Relaxed structures from a DFT study of a Ga vacancy near the interface of HfO2 on GaN(0001)

They can include metastable forms and reference structures, such as a clean host or a free molecule. Learned potentials proposed many of the starting structures, and made any amorphous part.

A periodic cell (Ga74H4Hf36N75O73, charge +2, net moment 1 μB), relaxed in r2SCAN:
262
Lattice="11.4785 0 0 -0.4415 11.47 0 0.3635 -0.1144 23.3649" pbc="T T T"
N 6.714 0.401 0.092
N 8.937 2.584 0.082
N 5.779 3.345 0.091
N 2.567 3.956 0.098
N 10.969 4.714 0.146
N 4.902 6.351 0.099
N 1.834 7.016 0.126
N 10.247 7.863 0.1
N 0.993 10.244 0.129
N 0.554 1.572 0.184
N 6.992 8.62 0.211
N 4.167 9.335 0.211
N 8.006 5.621 0.269
N 9.318 10.913 0.33
N 3.661 0.962 0.359
Ga 4.369 4.543 0.693
Ga 0.554 8.421 0.658
Ga 8.805 9.065 0.688
Ga 2.802 10.579 0.736
Ga 8.473 0.832 0.78
Ga 10.721 2.898 0.793
Ga 7.544 3.77 0.77
Ga 1.258 5.241 0.75
Ga 9.829 6.096 0.802
Ga 3.569 7.587 0.837
Ga 5.837 10.064 0.831
Ga 5.388 1.601 0.868
Ga 2.236 2.187 0.868
Ga 6.624 6.843 0.928
Ga -0.353 11.374 0.972
N 4.44 4.547 2.71
N 1.351 5.28 2.732
N 0.501 8.379 2.72
N 8.861 9.125 2.719
N 8.458 0.745 2.761
N 5.372 1.515 2.81
N 2.261 2.232 2.822
N 10.668 2.99 2.788
N 7.572 3.796 2.759
N 9.766 6.078 2.778
N 6.662 6.834 2.846
N 3.589 7.596 2.784
N 5.816 9.953 2.804
N 2.734 10.652 2.757
N -0.393 11.406 2.885
Ga 1.813 7.06 3.273
Ga 10.184 7.873 3.308
Ga 0.981 10.156 3.348
Ga 6.704 0.248 3.425
Ga 3.605 0.965 3.394
Ga 0.496 1.741 3.447
Ga 8.897 2.517 3.402
Ga 5.793 3.311 3.376
Ga 2.696 4.03 3.37
Ga 11.08 4.783 3.385
Ga 8.008 5.565 3.421
Ga 4.888 6.301 3.397
Ga 7.114 8.642 3.4
Ga 4.052 9.39 3.376
Ga 9.291 10.897 3.4
N 5.801 3.279 5.342
N 1.813 7.077 5.267
N 6.688 0.201 5.381
N 3.586 0.964 5.364
N 0.489 1.746 5.405
N 8.902 2.506 5.382
N 2.703 4.044 5.352
N 11.1 4.818 5.386
N 8.005 5.575 5.393
N 4.897 6.319 5.364
N 10.187 7.867 5.361
N 7.114 8.62 5.378
N 4.016 9.358 5.369
N 0.937 10.157 5.378
N 9.308 10.902 5.372
Ga 0.495 8.354 5.596
Ga 1.396 5.325 5.944
Ga 3.554 7.571 5.928
Ga 8.445 0.72 6.014
Ga 5.365 1.485 5.957
Ga 2.267 2.255 5.975
Ga 10.658 3.039 6.027
Ga 7.566 3.775 5.983
Ga 4.477 4.533 5.981
Ga 9.769 6.08 6.003
Ga 6.655 6.842 6.004
Ga 8.861 9.141 6.015
Ga 5.779 9.885 5.996
Ga 2.716 10.652 5.973
Ga 11.061 11.433 5.979
N 11.487 -0.014 7.946
N 5.373 1.45 7.901
N 2.266 2.293 7.931
N 7.58 3.762 7.938
N 4.512 4.504 7.925
N 3.293 7.372 7.943
N 2.672 10.631 7.932
N 8.443 0.701 7.973
N 10.704 3.126 8.007
N 1.572 5.587 7.966
N 9.773 6.108 7.983
N 6.599 6.841 7.979
N 8.847 9.149 7.99
N 5.682 9.833 7.956
N 1.928 6.979 8.22
Ga 3.624 1.011 8.544
Ga 6.65 0.162 8.596
Ga 0.512 1.808 8.611
Ga 8.902 2.498 8.588
Ga 5.812 3.219 8.552
Ga 2.775 4.062 8.591
Ga 7.935 5.537 8.592
Ga 4.838 6.256 8.645
Ga 3.909 9.297 8.632
Ga 11.157 4.94 8.696
Ga 7.016 8.631 8.657
Ga 0.972 10.483 8.701
Ga 9.308 10.924 8.688
Ga 9.825 7.785 8.827
N 6.667 0.154 10.528
N 3.614 0.946 10.45
N 8.88 2.451 10.538
N 5.784 3.217 10.469
N 2.745 4 10.508
N 7.953 5.555 10.525
N 0.888 10.151 10.524
N 0.538 1.724 10.559
N 4.82 6.32 10.589
N 7.079 8.643 10.591
N 3.968 9.328 10.56
N 9.34 10.902 10.635
N 11.104 4.832 10.667
N 10.125 7.854 10.665
Ga 2.349 2.213 11.143
Ga 10.653 2.998 11.086
Ga 7.525 3.74 11.058
Ga 2.698 10.664 11.134
Ga 8.398 0.655 11.196
Ga 5.37 1.452 11.174
Ga 4.505 4.485 11.206
Ga 6.627 6.855 11.162
Ga 0.416 8.41 11.229
Ga 11.522 -0.033 11.329
Ga 1.467 5.207 11.286
N 1.69 7.054 11.312
Ga 3.502 7.597 11.316
Ga 5.725 9.9 11.294
Ga 9.672 6.047 11.355
Ga 8.803 9.156 11.416
O 10.61 2.816 12.93
O 7.536 3.638 12.899
O 2.483 10.974 12.885
O 5.351 1.241 12.961
O 2.5 2.272 13.002
O 4.867 4.224 13.002
O 6.428 6.874 12.984
H 8.802 9.221 12.954
O 8.305 0.627 13.098
O 2.163 5.108 13.07
O 9.172 6.197 13.088
O 0.496 8.708 13.089
O 5.658 9.915 13.132
O 0.296 0.107 13.155
O 3.461 7.932 13.2
Hf 1.575 7.041 13.765
Hf 8.837 2.471 13.939
Hf 0.726 1.959 14.013
Hf 6.567 5.093 14.11
Hf 3.898 0.814 14.181
Hf 5.203 8.03 14.247
Hf 1.217 10.173 14.391
Hf 3.49 4.405 14.489
O 11.453 5.981 14.62
O 4.797 6.055 14.669
Hf 6.888 11.108 14.658
O 8.841 4.15 15.05
Hf 9.464 6.229 15.032
O 6.87 9.04 14.979
O 1.863 0.806 15.179
O 1.53 3.402 15.239
O 3.088 10.469 15.198
O 10.451 1.912 15.393
O 2.434 5.986 15.407
O 7.746 1.713 15.524
O 4.004 2.504 15.482
O 1.451 8.286 15.454
O 5.573 0.398 15.55
O 7.453 6.368 15.593
O 5.993 4.108 15.767
O 11.313 10.187 15.833
O 8.564 10.767 15.884
O 4.328 8.411 16.147
O 9.712 7.964 16.234
Hf 0.726 4.983 16.285
Hf 10.717 0.215 16.695
Hf 6.001 2.235 16.704
Hf 7.86 8.874 16.675
O 10.006 5.271 16.812
Hf 9.364 3.182 16.919
Hf 4.209 10.419 16.869
Hf 2.982 7.176 16.989
Hf 2.528 2.236 17.052
O 6.264 10.198 17.135
Hf 0.016 8.617 17.18
O 2.486 4.384 17.306
O 4.667 5.904 17.318
Hf 6.687 5.498 17.419
O 0.719 6.609 17.51
O 0.841 1.249 17.562
O 7.527 3.479 17.575
O 11.412 3.688 17.649
O 3.55 0.533 17.729
O 6.913 7.536 17.922
O 2.068 8.937 17.858
O 9.802 1.486 18.052
O 4.436 2.847 18.117
O 10.652 10.237 18.211
O 6.122 0.935 18.355
O 8.229 9.601 18.675
Hf 3.84 4.759 18.781
Hf 10.441 5.63 18.836
O 8.457 5.819 18.771
O 4.45 9.864 18.862
O 3.058 6.745 19.075
O 10.435 7.668 19.128
Hf 11.523 2.299 19.193
Hf 6.407 10.592 19.164
O 2.131 2.794 19.313
O 5.879 4.877 19.25
Hf 4.342 1.153 19.624
O 10.047 3.742 19.628
Hf 7.963 7.596 19.703
Hf 2.872 8.961 19.709
Hf 9.659 10.511 19.965
O 11.427 0.593 20.314
O 8.375 0.202 20.44
O 6.473 8.94 20.434
O 2.365 10.746 20.367
O 5.549 2.527 20.701
O 1.311 5.166 20.725
O 5.727 0.076 20.753
O 1.355 7.949 20.841
O 3.881 4.731 20.942
O 9.05 8.771 21.016
Hf 6.15 4.431 21.149
O 10.047 5.921 21.064
O 4.013 7.944 21.122
O 6.919 6.474 21.166
O 2.946 1.516 21.327
O 11.671 2.883 21.29
O 7.927 3.446 21.281
Hf 10.845 7.849 21.278
O 11.169 9.891 21.267
Hf 2.141 3.377 21.387
Hf 2.622 6.464 21.374
Hf 7.095 1.359 21.506
Hf 1.444 -0.028 21.607
Hf 9.975 3.952 21.648
Hf 5.803 8.026 22.019
H 8.262 5.744 22.642
H 3.989 0.959 22.704
H 9.79 10.808 22.683

A periodic cell (Ga74H4Hf36N75O73, charge +2, net moment 1 μB), relaxed in r2SCAN:
262
Lattice="11.4785 0 0 -0.4415 11.47 0 0.3635 -0.1144 23.3649" pbc="T T T"
N 6.714 0.409 0.091
N 8.938 2.589 0.084
N 5.772 3.354 0.095
N 2.562 3.961 0.113
N 4.895 6.362 0.12
N 1.834 7.019 0.132
N 10.246 7.863 0.093
N 0.992 10.245 0.12
N 0.555 1.572 0.197
N 10.97 4.716 0.158
N 6.996 8.626 0.208
N 4.163 9.341 0.231
N 8.005 5.623 0.268
N 9.325 10.915 0.334
N 3.658 0.968 0.371
Ga 4.363 4.549 0.695
Ga 0.551 8.423 0.664
Ga 8.813 9.066 0.696
Ga 2.791 10.585 0.746
Ga 8.479 0.834 0.778
Ga 10.722 2.897 0.799
Ga 7.54 3.772 0.769
Ga 1.256 5.25 0.763
Ga 9.828 6.102 0.805
Ga 5.843 10.072 0.825
Ga 5.385 1.608 0.871
Ga 2.233 2.193 0.883
Ga 6.628 6.85 0.923
Ga 3.56 7.595 0.851
Ga -0.343 11.37 0.986
N 4.43 4.551 2.722
N 0.499 8.38 2.702
N 8.877 9.122 2.722
N 8.464 0.746 2.758
N 5.367 1.521 2.815
N 2.256 2.243 2.841
N 10.668 2.982 2.792
N 7.563 3.797 2.758
N 1.344 5.297 2.755
N 9.763 6.085 2.778
N 6.664 6.843 2.842
N 3.581 7.609 2.813
N 5.831 9.965 2.799
N 2.717 10.658 2.77
N -0.379 11.394 2.897
Ga 1.788 7.087 3.3
Ga 10.207 7.875 3.349
Ga 4.063 9.421 3.345
Ga 6.71 0.264 3.421
Ga 3.597 0.97 3.405
Ga 8.892 2.519 3.401
Ga 5.786 3.315 3.383
Ga 2.683 4.041 3.38
Ga 11.063 4.779 3.374
Ga 8.007 5.566 3.413
Ga 4.895 6.305 3.37
Ga 7.13 8.651 3.394
Ga 0.974 10.122 3.407
Ga 9.301 10.896 3.404
Ga 0.492 1.729 3.459
N 1.826 7.096 5.317
N 6.695 0.23 5.376
N 3.577 0.975 5.376
N 0.485 1.73 5.416
N 8.888 2.512 5.378
N 5.775 3.297 5.354
N 2.676 4.067 5.385
N 11.071 4.801 5.374
N 7.987 5.569 5.376
N 4.913 6.331 5.36
N 10.205 7.848 5.359
N 7.132 8.631 5.369
N 4.052 9.407 5.356
N 0.946 10.107 5.41
N 9.321 10.902 5.372
Ga 3.6 7.622 5.771
Ga 1.342 5.341 5.897
Ga 0.485 8.32 5.903
Ga 8.461 0.72 6.01
Ga 5.357 1.496 5.965
Ga 2.252 2.261 5.989
Ga 10.647 3.015 6.028
Ga 7.551 3.778 5.988
Ga 4.456 4.558 5.982
Ga 9.742 6.07 6.002
Ga 6.678 6.86 5.994
Ga 8.892 9.132 6.019
Ga 5.825 9.914 5.987
Ga 2.713 10.659 5.989
Ga 11.084 11.402 6.006
N 5.355 1.479 7.91
N 2.249 2.335 7.94
N 7.54 3.763 7.943
N 4.438 4.619 7.931
N 5.823 9.9 7.943
N 2.718 10.617 7.943
N 8.483 0.695 7.967
N 10.683 3.042 8.005
N 1.277 5.692 8.018
N 9.686 6.049 7.968
N 6.643 6.877 7.961
N 0.634 7.96 8.022
N 8.934 9.112 7.984
N 11.135 11.352 7.964
N 1.542 7.005 8.317
Ga 3.589 1.017 8.547
Ga 5.765 3.257 8.55
Ga 6.699 0.229 8.6
Ga 0.525 1.71 8.612
Ga 8.877 2.485 8.59
Ga 2.704 4.128 8.602
Ga 7.93 5.543 8.601
Ga 0.988 10.082 8.621
Ga 10.986 4.844 8.692
Ga 4.938 6.327 8.655
Ga 10.115 7.765 8.698
Ga 7.138 8.65 8.653
Ga 4.103 9.497 8.662
Ga 9.364 10.896 8.669
N 6.67 0.183 10.531
N 3.604 0.969 10.451
N 8.858 2.457 10.543
N 5.755 3.246 10.461
N 2.713 4.031 10.504
N 7.925 5.56 10.531
N 0.9 10.127 10.518
N 0.534 1.723 10.561
N 4.814 6.36 10.572
N 10.143 7.84 10.615
N 7.09 8.663 10.586
N 3.995 9.368 10.56
N 9.352 10.907 10.62
N 11.066 4.818 10.658
Ga 2.334 2.231 11.139
Ga 10.639 2.981 11.087
Ga 7.504 3.748 11.063
Ga 2.666 10.686 11.114
Ga 8.414 0.65 11.198
Ga 5.358 1.472 11.169
Ga 4.478 4.514 11.186
Ga 6.638 6.886 11.167
N 1.685 7.065 11.243
Ga 0.396 8.417 11.248
Ga 11.552 -0.052 11.294
Ga 1.423 5.223 11.275
Ga 9.653 6.075 11.33
Ga 3.484 7.631 11.284
Ga 5.757 9.924 11.308
Ga 8.844 9.14 11.369
O 10.597 2.805 12.93
O 7.509 3.634 12.907
H 8.839 9.201 12.912
O 2.495 10.976 12.879
O 5.344 1.27 12.956
O 2.494 2.295 13.001
O 4.838 4.247 12.978
O 6.406 6.885 12.981
O 0.313 0.098 13.136
O 8.302 0.616 13.102
O 2.122 5.119 13.058
O 9.167 6.197 13.077
O 0.49 8.692 13.108
O 5.653 9.929 13.141
O 3.445 7.933 13.173
Hf 1.564 7.042 13.78
Hf 8.823 2.468 13.933
Hf 0.714 1.944 14.005
Hf 6.539 5.099 14.105
Hf 3.9 0.815 14.173
Hf 5.179 8.034 14.243
Hf 1.22 10.176 14.385
Hf 3.452 4.393 14.461
O 11.444 5.983 14.627
O 4.774 6.054 14.661
Hf 6.891 11.1 14.667
O 8.857 4.141 15.045
Hf 9.453 6.22 15.02
O 6.86 9.027 14.976
O 1.867 0.805 15.173
O 1.515 3.398 15.234
O 3.092 10.463 15.191
O 10.45 1.893 15.386
O 2.424 5.971 15.408
O 5.57 0.403 15.546
O 7.751 1.711 15.532
O 3.995 2.511 15.473
O 1.459 8.278 15.459
O 7.443 6.36 15.586
O 5.997 4.104 15.762
O 11.32 10.182 15.832
O 8.564 10.752 15.885
O 4.319 8.405 16.148
O 9.706 7.956 16.23
Hf 0.712 4.975 16.289
Hf 10.715 0.206 16.695
Hf 5.996 2.234 16.703
Hf 7.855 8.86 16.67
O 9.991 5.269 16.815
Hf 9.357 3.169 16.912
Hf 4.206 10.418 16.865
Hf 2.523 2.232 17.044
Hf 2.973 7.167 16.991
O 6.261 10.198 17.125
Hf 0.009 8.609 17.18
O 2.466 4.375 17.317
O 4.657 5.891 17.315
Hf 6.679 5.491 17.416
O 0.714 6.602 17.509
O 0.839 1.245 17.561
O 7.522 3.474 17.575
O 11.395 3.677 17.646
O 3.544 0.527 17.724
O 6.905 7.529 17.919
O 2.058 8.928 17.862
O 9.799 1.475 18.051
O 4.428 2.842 18.111
O 10.648 10.228 18.211
O 6.113 0.93 18.353
O 8.22 9.592 18.672
Hf 3.829 4.751 18.784
Hf 10.423 5.622 18.836
O 8.441 5.811 18.781
O 4.445 9.854 18.855
O 3.057 6.739 19.079
O 10.426 7.659 19.124
Hf 11.52 2.292 19.195
O 5.871 4.869 19.247
Hf 6.4 10.586 19.158
O 2.128 2.786 19.323
Hf 4.33 1.146 19.625
O 10.047 3.734 19.637
Hf 7.952 7.593 19.704
Hf 2.865 8.958 19.709
Hf 9.654 10.503 19.962
O 11.417 0.589 20.317
O 8.367 0.193 20.434
O 6.465 8.937 20.435
O 2.359 10.748 20.358
O 5.719 0.067 20.75
O 5.541 2.519 20.699
O 1.311 5.16 20.74
O 1.352 7.942 20.842
O 3.881 4.726 20.948
O 9.045 8.765 21.012
Hf 6.147 4.421 21.143
O 10.041 5.915 21.067
O 4.007 7.949 21.129
O 6.903 6.471 21.171
O 2.945 1.51 21.337
O 11.669 2.876 21.298
O 7.923 3.435 21.281
Hf 10.841 7.843 21.277
O 11.166 9.885 21.261
Hf 2.137 3.371 21.398
Hf 2.622 6.462 21.38
Hf 7.09 1.349 21.499
Hf 1.44 -0.034 21.608
Hf 9.974 3.946 21.655
Hf 5.797 8.027 22.023
H 8.264 5.743 22.64
H 3.977 0.964 22.717
H 9.803 10.807 22.687

A periodic cell (Ga74H4Hf36N75O73, charge +2, net moment 1 μB), relaxed in r2SCAN:
262
Lattice="11.4785 0 0 -0.4415 11.47 0 0.3635 -0.1144 23.3649" pbc="T T T"
N 6.713 0.4 0.09
N 8.929 2.578 0.073
N 5.775 3.351 0.089
N 2.563 3.953 0.089
N 10.954 4.71 0.139
N 4.896 6.354 0.104
N 1.829 7.013 0.119
N 10.243 7.86 0.091
N 0.993 10.242 0.112
N 0.55 1.562 0.174
N 6.993 8.618 0.218
N 4.165 9.334 0.214
N 8.001 5.623 0.275
N 9.319 10.905 0.336
N 3.661 0.962 0.352
Ga 4.362 4.546 0.692
Ga 1.247 5.235 0.738
Ga 0.549 8.421 0.66
Ga 8.808 9.057 0.705
Ga 2.795 10.579 0.736
Ga 8.474 0.824 0.779
Ga 10.716 2.887 0.784
Ga 7.541 3.77 0.77
Ga 9.826 6.1 0.808
Ga 3.559 7.587 0.841
Ga 5.837 10.064 0.831
Ga 5.386 1.604 0.864
Ga 2.23 2.183 0.858
Ga 6.618 6.843 0.935
Ga -0.348 11.363 0.978
N 4.435 4.554 2.712
N 1.335 5.264 2.706
N 0.499 8.379 2.686
N 8.872 9.113 2.735
N 2.725 10.656 2.75
N 8.458 0.736 2.758
N 5.374 1.522 2.804
N 2.253 2.23 2.808
N 10.662 2.97 2.774
N 7.571 3.798 2.758
N 9.765 6.087 2.781
N 3.575 7.6 2.791
N 5.819 9.954 2.805
N 6.653 6.835 2.858
N -0.384 11.39 2.888
Ga 1.778 7.049 3.258
Ga 6.703 0.253 3.421
Ga 3.601 0.971 3.38
Ga 0.494 1.726 3.445
Ga 8.892 2.509 3.396
Ga 5.79 3.317 3.374
Ga 2.685 4.027 3.356
Ga 11.064 4.767 3.366
Ga 8.01 5.568 3.417
Ga 4.875 6.309 3.393
Ga 10.217 7.877 3.352
Ga 7.121 8.646 3.401
Ga 4.047 9.405 3.359
Ga 0.983 10.126 3.386
Ga 9.299 10.891 3.403
N 1.781 7.011 5.205
N 3.6 0.998 5.34
N 5.795 3.305 5.346
N 2.7 4.035 5.331
N 11.058 4.78 5.349
N 6.686 0.211 5.379
N 0.489 1.729 5.403
N 8.883 2.496 5.374
N 7.998 5.582 5.392
N 4.877 6.347 5.395
N 10.231 7.865 5.389
N 7.123 8.627 5.384
N 4.016 9.387 5.361
N 0.965 10.133 5.381
N 9.318 10.895 5.375
Ga 3.488 7.591 5.808
Ga 0.554 8.31 5.837
Ga 1.352 5.28 5.921
Ga 8.45 0.708 6.01
Ga 5.369 1.505 5.954
Ga 2.264 2.256 5.971
Ga 10.643 3.007 6.021
Ga 7.567 3.78 5.977
Ga 4.453 4.547 5.964
Ga 9.775 6.076 5.988
Ga 6.657 6.855 5.989
Ga 8.887 9.129 6.016
Ga 5.786 9.896 5.986
Ga 2.726 10.71 5.979
Ga 11.086 11.403 5.987
N 2.721 8.154 7.689
N 1.513 8.453 7.692
N 5.399 1.5 7.902
N 2.259 2.296 7.925
N 7.58 3.774 7.94
N 4.466 4.558 7.928
N 1.305 5.124 7.873
N 2.744 10.837 7.937
N 8.459 0.678 7.971
N 10.651 3.019 8.003
N 9.776 6.087 7.98
N 6.651 6.863 7.977
N 8.867 9.135 7.996
N 5.733 9.874 7.951
N 11.099 11.387 7.953
Ga 6.677 0.203 8.6
Ga 3.635 1.096 8.567
Ga 0.522 1.733 8.601
Ga 8.88 2.463 8.594
Ga 5.821 3.235 8.555
Ga 2.72 4.046 8.604
Ga 7.996 5.528 8.596
Ga 1.041 10.283 8.626
Ga 11.068 4.814 8.699
Ga 7.046 8.668 8.673
Ga 3.968 9.547 8.66
Ga 9.352 10.913 8.681
Ga 5.106 6.109 8.756
Ga 9.838 7.765 8.831
N 6.674 0.186 10.537
N 3.632 1.004 10.477
N 8.869 2.458 10.548
N 5.786 3.258 10.471
N 2.745 4.022 10.516
N 7.959 5.574 10.53
N 0.916 10.174 10.515
N 0.546 1.737 10.561
N 4.845 6.351 10.599
N 7.092 8.674 10.606
N 3.991 9.393 10.568
N 9.356 10.915 10.634
N 11.08 4.82 10.676
N 10.14 7.86 10.667
Ga 10.65 2.986 11.097
Ga 7.531 3.757 11.073
N 1.711 7.077 11.118
Ga 2.686 10.72 11.133
Ga 8.413 0.66 11.207
Ga 5.38 1.485 11.195
Ga 2.344 2.242 11.162
Ga 4.485 4.492 11.223
Ga 1.449 5.239 11.244
Ga 6.674 6.895 11.201
Ga 0.441 8.439 11.202
Ga 11.558 -0.03 11.303
Ga 3.493 7.651 11.268
Ga 5.74 9.938 11.316
Ga 9.688 6.055 11.366
Ga 8.834 9.176 11.419
O 10.595 2.803 12.939
O 7.525 3.651 12.914
O 2.495 11.001 12.893
O 5.362 1.271 12.982
O 2.499 2.315 13.024
O 4.851 4.228 13.004
O 2.138 5.15 13.039
O 6.419 6.883 13.002
H 8.822 9.225 12.958
O 0.312 0.105 13.144
O 8.301 0.622 13.11
O 9.167 6.214 13.091
O 0.522 8.7 13.068
O 5.646 9.931 13.149
O 3.447 7.922 13.157
Hf 1.563 7.05 13.78
Hf 8.825 2.47 13.949
Hf 0.713 1.952 14.018
Hf 6.541 5.095 14.13
Hf 3.904 0.827 14.193
Hf 5.175 8.037 14.248
Hf 1.219 10.185 14.384
Hf 3.441 4.395 14.466
O 11.444 5.99 14.624
O 4.772 6.053 14.664
Hf 6.883 11.106 14.676
Hf 9.454 6.227 15.038
O 6.855 9.03 14.981
O 8.852 4.146 15.06
O 1.866 0.813 15.183
O 1.513 3.415 15.229
O 3.086 10.469 15.197
O 10.448 1.901 15.395
O 2.422 5.982 15.403
O 1.451 8.286 15.445
O 7.745 1.711 15.538
O 3.992 2.522 15.486
O 5.565 0.406 15.564
O 7.447 6.368 15.601
O 6.003 4.11 15.786
O 11.317 10.187 15.829
O 8.56 10.756 15.888
O 4.316 8.407 16.144
O 9.707 7.963 16.236
Hf 0.714 4.984 16.291
Hf 10.712 0.208 16.699
Hf 5.999 2.236 16.722
Hf 7.848 8.861 16.677
O 10.005 5.277 16.822
Hf 9.363 3.177 16.929
Hf 4.199 10.416 16.874
Hf 2.977 7.163 16.997
Hf 2.522 2.238 17.061
O 6.256 10.198 17.13
Hf 0.012 8.617 17.184
O 2.477 4.391 17.307
O 4.665 5.903 17.321
Hf 6.685 5.495 17.433
O 0.724 6.614 17.506
O 0.838 1.241 17.564
O 7.529 3.474 17.591
O 11.409 3.675 17.64
O 3.547 0.533 17.731
O 6.901 7.535 17.93
O 2.071 8.938 17.853
O 9.797 1.478 18.055
O 4.43 2.845 18.123
O 10.65 10.233 18.211
O 6.123 0.936 18.363
O 8.223 9.598 18.673
Hf 3.836 4.756 18.785
Hf 10.435 5.635 18.844
O 8.451 5.822 18.776
O 4.448 9.864 18.864
O 3.055 6.744 19.076
O 10.441 7.671 19.123
Hf 11.518 2.295 19.195
Hf 6.404 10.589 19.165
O 2.12 2.797 19.308
O 5.873 4.873 19.256
Hf 4.338 1.142 19.636
O 10.045 3.742 19.625
Hf 7.952 7.596 19.713
Hf 2.866 8.962 19.711
Hf 9.655 10.508 19.964
O 11.42 0.592 20.315
O 8.372 0.198 20.438
O 6.468 8.941 20.441
O 2.367 10.75 20.365
O 5.544 2.521 20.707
O 1.304 5.168 20.725
O 5.727 0.07 20.757
O 1.353 7.95 20.838
O 3.875 4.729 20.941
O 9.047 8.769 21.014
O 10.039 5.923 21.058
O 4.009 7.945 21.121
Hf 6.145 4.426 21.158
O 6.91 6.472 21.17
O 2.942 1.519 21.32
O 11.666 2.883 21.288
O 7.923 3.447 21.278
Hf 10.844 7.85 21.282
O 11.165 9.89 21.263
Hf 2.136 3.378 21.386
Hf 2.618 6.465 21.375
Hf 7.097 1.356 21.507
Hf 1.441 -0.03 21.611
Hf 9.972 3.952 21.65
Hf 5.796 8.027 22.027
H 8.257 5.748 22.648
H 3.993 0.957 22.698
H 9.794 10.79 22.689
